DFT results

triclinic Ti2Al5 in P-1, neutral N_i defect, 28-site supercell, μ_Al at the Al-rich limit by DFT-PBEsol -> formation energy -1.86 eV